Within MACE-MPA-0 (machine-learned potential), ThCu2 (P6/mmm) is found to have a single-crystal elastic constant C44 of 31.30 GPa and a Poisson's ratio (Hill) of 0.359.
AgBiPI (#160) was studied in GGA-PBEsol, where its single-crystal elastic constant C44 equals 9.30 GPa, its Poisson's ratio (Hill) equals 0.394, its longitudinal sound velocity vl (polycrystalline) equals 3.044 km/s, its S-wave velocity of the polycrystalline material equals 1.271 km/s and its elastic Debye temperature θD equals 145.0 K.
HfZrAl6 (I4mm) was studied in PET-OMAD-S (machine-learned potential), where its single-crystal elastic constant C44 equals 77.38 GPa.
Within PET-OMat-S (machine-learned potential), ThCoPb (#189) is found to have a single-crystal elastic constant C44 of 51.67 GPa, a Γ-point frequency of the computational cell's topmost phonon branch of 192.4 cm^-1, a Poisson's ratio (Hill) of 0.335, a longitudinal sound velocity vl (polycrystalline) of 3.534 km/s, a S-wave velocity of the polycrystalline material of 1.762 km/s and an elastic Debye temperature θD of 209.2 K.
MgZn2S2Se (P3m1) was studied in PET-OMAD-S (machine-learned potential), where its single-crystal elastic constant C44 equals 19.89 GPa.
Within SevenNet-0 (machine-learned potential), RuNiAl2 (#123) is found to have a single-crystal elastic constant C44 of 59.19 GPa.
Within PET-OMAD-S (machine-learned potential), InGaSb2 (P3m1) is found to have a single-crystal elastic constant C44 of 18.55 GPa, a Poisson's ratio (Hill) of 0.293, an empirical-model Hv of 3.164 GPa, a longitudinal sound velocity vl (polycrystalline) of 3.566 km/s, a S-wave velocity of the polycrystalline material of 1.928 km/s and an elastic Debye temperature θD of 202.8 K.
ordered Na0.5Li0.5Ta0.5Nb0.5O3 (#146) was studied in MACE-MPA-0 (machine-learned potential), where its single-crystal elastic constant C44 equals 47.60 GPa, its Γ-point frequency of the computational cell's topmost phonon branch equals 896.0 cm^-1, its mixing enthalpy with respect to R3 NaLiNb2O6 and R3 NaLiTa2O6 equals -0.749 meV/atom, its Poisson's ratio (Hill) equals 0.259, its longitudinal sound velocity vl (polycrystalline) equals 5.561 km/s and its S-wave velocity of the polycrystalline material equals 3.173 km/s.
Mn2FeNi (#123) was studied in MACE-MPA-0 (machine-learned potential), where its single-crystal elastic constant C44 equals 128.9 GPa, its Poisson's ratio (Hill) equals 0.293, its longitudinal sound velocity vl (polycrystalline) equals 5.391 km/s, its S-wave velocity of the polycrystalline material equals 2.916 km/s and its elastic Debye temperature θD equals 422.3 K.
Si2CSn (#122) was studied in r2SCAN+D3(BJ), where its single-crystal elastic constant C44 equals 104.0 GPa, its Γ-point frequency of the computational cell's topmost phonon branch equals 676.5 cm^-1, its Poisson's ratio (Hill) equals 0.224, its longitudinal sound velocity vl (polycrystalline) equals 6.981 km/s, its S-wave velocity of the polycrystalline material equals 4.165 km/s and its elastic Debye temperature θD equals 536.3 K.
When ZnGeAs2 (I-42d) is measured, the transverse speed of sound is 2.73 km/s and the Debye temperature is 263 K (from elastic constants). chalcopyrite ZnGeAs2 was studied in PET-OMAD-S+D3(BJ) (machine-learned potential), where its single-crystal elastic constant C44 equals 49.08 GPa, its Poisson's ratio (Hill) equals 0.274, its longitudinal sound velocity vl (polycrystalline) equals 4.672 km/s, its S-wave velocity of the polycrystalline material equals 2.607 km/s and its elastic Debye temperature θD equals 309.7 K.
Within PET-OMAD-S (machine-learned potential), ordered YSc0.5Al0.5N2 (#160) is found to have a single-crystal elastic constant C44 of 118.7 GPa, a Poisson's ratio (Hill) of 0.244, a longitudinal sound velocity vl (polycrystalline) of 7.993 km/s, a S-wave velocity of the polycrystalline material of 4.652 km/s and an elastic Debye temperature θD of 671.6 K.
InVO3 (#148) was studied in PET-OMat-S (machine-learned potential), where its single-crystal elastic constant C44 equals 7.51 GPa.
HfWCN (#156) was studied in PET-OMAD-S (machine-learned potential), where its single-crystal elastic constant C44 equals 138.2 GPa, its Poisson's ratio (Hill) equals 0.249, its longitudinal sound velocity vl (polycrystalline) equals 5.948 km/s, its S-wave velocity of the polycrystalline material equals 3.439 km/s and its elastic Debye temperature θD equals 510.3 K.
Within SevenNet-0 (machine-learned potential), HfZrTiGeO8 (I-4) is found to have a single-crystal elastic constant C44 of 46.14 GPa, a Γ-point frequency of the computational cell's topmost phonon branch of 725.9 cm^-1, a Poisson's ratio (Hill) of 0.378, a longitudinal sound velocity vl (polycrystalline) of 6.399 km/s, a S-wave velocity of the polycrystalline material of 2.838 km/s and an elastic Debye temperature θD of 431.3 K.
Hf2TiNb3N6 (#156) was studied in PET-MAD-S 1.6 (machine-learned potential), where its single-crystal elastic constant C44 equals 165.6 GPa and its Poisson's ratio (Hill) equals 0.201.
ordered Cd0.5Zn0.5O (#156) was studied in MACE-MPA-0 (machine-learned potential), where its single-crystal elastic constant C44 equals 20.04 GPa, its Poisson's ratio (Hill) equals 0.385, its longitudinal sound velocity vl (polycrystalline) equals 4.861 km/s, its S-wave velocity of the polycrystalline material equals 2.105 km/s and its elastic Debye temperature θD equals 289.7 K.
Within GGA-PBEsol, Sn2SiGe3 (#156) is found to have a single-crystal elastic constant C44 of 32.61 GPa, a Poisson's ratio (Hill) of 0.250, an empirical-model Hv of 5.346 GPa, a longitudinal sound velocity vl (polycrystalline) of 4.548 km/s, a S-wave velocity of the polycrystalline material of 2.625 km/s and an elastic Debye temperature θD of 292.7 K.
Within Stillinger-Weber (force field), CdZn3S2Se2 (P3m1) is found to have a single-crystal elastic constant C44 of 28.75 GPa.
Ca2Pt3O8 (#166) was studied in DFT-LDA, where its single-crystal elastic constant C44 equals 29.58 GPa, its Poisson's ratio (Hill) equals 0.356, its longitudinal sound velocity vl (polycrystalline) equals 5.036 km/s, its S-wave velocity of the polycrystalline material equals 2.381 km/s and its elastic Debye temperature θD equals 341.1 K.
CuZnSe2 (R3m) was studied in SevenNet-0 (machine-learned potential), where its single-crystal elastic constant C44 equals 10.40 GPa, its Poisson's ratio (Hill) equals 0.403, its longitudinal sound velocity vl (polycrystalline) equals 3.802 km/s, its S-wave velocity of the polycrystalline material equals 1.532 km/s and its elastic Debye temperature θD equals 183.3 K.
Within DFT-LDA, chalcopyrite ZnSiP2 is found to have a single-crystal elastic constant C44 of 75.62 GPa.
K4CdP2 (#166) was studied in GGA-PBEsol, where its single-crystal elastic constant C44 equals 5.84 GPa, its Poisson's ratio (Hill) equals 0.287, its longitudinal sound velocity vl (polycrystalline) equals 3.613 km/s, its S-wave velocity of the polycrystalline material equals 1.975 km/s and its elastic Debye temperature θD equals 200.3 K.
Within MACE-MPA-0 (machine-learned potential), ordered Hf0.5Zr0.5GeO4 (#82) is found to have a single-crystal elastic constant C44 of 72.73 GPa, a Γ-point frequency of the computational cell's topmost phonon branch of 728.9 cm^-1, a Poisson's ratio (Hill) of 0.312, a longitudinal sound velocity vl (polycrystalline) of 6.869 km/s, a S-wave velocity of the polycrystalline material of 3.591 km/s and an elastic Debye temperature θD of 542.6 K.
W5Mo2 (#139) was studied in SevenNet-l3i5 (machine-learned potential), where its single-crystal elastic constant C44 equals 69.65 GPa and its Poisson's ratio (Hill) equals 0.383.
ordered In0.5Ga0.5Se (#160) was studied in PET-OMAD-S+D3(BJ) (machine-learned potential), where its single-crystal elastic constant C44 equals 15.03 GPa.
Within MACE-MPA-0 (machine-learned potential), CoNiTe4 (P-3m1) is found to have a single-crystal elastic constant C44 of 12.22 GPa.
Within SevenNet-l3i5 (machine-learned potential), Li2NbBiO6 (R-3) is found to have a single-crystal elastic constant C44 of 72.90 GPa, a Poisson's ratio (Hill) of 0.273, a longitudinal sound velocity vl (polycrystalline) of 5.957 km/s, a S-wave velocity of the polycrystalline material of 3.329 km/s and an elastic Debye temperature θD of 485.5 K.
Within MACE-MPA-0 (machine-learned potential), Ni2As (#189) is found to have a single-crystal elastic constant C44 of 8.41 GPa, a Γ-point frequency of the computational cell's topmost phonon branch of 272.8 cm^-1, a Poisson's ratio (Hill) of 0.445, a longitudinal sound velocity vl (polycrystalline) of 4.601 km/s, a S-wave velocity of the polycrystalline material of 1.452 km/s and an elastic Debye temperature θD of 211.4 K.
PbSn2SSe2 (P-3m1) was studied in GGA-PBEsol (remark: doubtful), where its single-crystal elastic constant C44 equals 51.83 GPa, its Poisson's ratio (Hill) equals 0.263, its longitudinal sound velocity vl (polycrystalline) equals 3.847 km/s, its S-wave velocity of the polycrystalline material equals 2.183 km/s and its elastic Debye temperature θD equals 244.3 K.
Within GGA-PBEsol, InGaO3 (#161) is found to have a single-crystal elastic constant C44 of 66.02 GPa, a Poisson's ratio (Hill) of 0.312, a longitudinal sound velocity vl (polycrystalline) of 6.287 km/s, a S-wave velocity of the polycrystalline material of 3.285 km/s and an elastic Debye temperature θD of 491.5 K.
NbMoC2 (#164) was studied in PET-MAD-S 1.6 (machine-learned potential), where its single-crystal elastic constant C44 equals 199.8 GPa and its Poisson's ratio (Hill) equals 0.233.